First-principles data

Calculations on gaseous RuCp(SiH3)(CO) (name: carbonyl(cyclopentadienyl)(silyl)ruthenium) with ωB97X-D3(BJ) yield a Hirshfeld charge of the ruthenium atom of 0.16 e, a net Hirshfeld charge on the C₅H₅ ligand of -0.03 e, a Hirshfeld charge of the silyl group of -0.03 e and a CO ligand charge (Hirshfeld) of -0.11 e.

With r2SCAN+rVV10, we obtain for the reaction O-H* + SiHCl3 → O-SiHCl2* + HCl on amorphous Si2N2O surface model with NH2, OH and NH groups at respective areal densities of 1.7, 3.4 and 3.4 nm⁻² (1.18 nm² cell) (remark: not checked against measurements; its edge-sharing tetrahedra may be unusually reactive; one patch of a glass that a learned potential made; the slab has a lower form) an overall reaction energy, separated reactants to separated products of -0.56 eV.